1. BaPdAs (P213): r2SCAN computed band gap 0.00 eV
2. Na3NdBr6 (R-3, #148): r²SCAN+rVV10 (remark: 4f levels left out) computed band gap 4.68 eV
3. CuGaI4 (P-42c, #112): DD-r²SCANH with spin-orbit coupling computed band gap 3.06 eV
4. Hf3Zr2Si4 (P21/c, #14): r2SCAN computed band gap 0.00 eV
5. Sr2PtGe2 (Immm, #71): r2SCAN computed band gap 0.00 eV
6. RbInTe2 (I4/mcm, #140): G0W0 with spin-orbit coupling computed band gap 2.10 eV
7. Ba2MnTiO5 (Ima2, #46): r²SCANh computed band gap 2.27 eV
8. Mg3HgS4 (Pmn21): HSE06 computed band gap 3.22 eV